Simulation summary

Q: What does r²SCAN+rVV10 give for P-6m2 MoC(10-10) on R-3m CaCN2(01-12)?
A: The d_min (film–substrate) is 1.48 Å and the dipole-induced potential shift at the interface is 2.30 eV.

Q: What does r²SCAN+rVV10 with HSE06 band edges give for a film of TaSi2(0001) on Ge2As2Te5(0001) (remark: this method failed a lab check: a barrier's change between two metals on one substrate)?
A: The Schottky barrier Φ_n is 0.09 eV and the Schottky barrier Φ_p is 0.36 eV.

Task: estimate the r²SCAN+rVV10 result for Nb4N5(001) grown on ScN(100).
Answer: d_min (film–substrate) 2.16 Å and dipole-induced potential shift at the interface -0.15 eV

Q: What does r²SCAN+rVV10 give for Ag(001)/NaTaO3(010)?
A: The metal–substrate distance is 2.22 Å.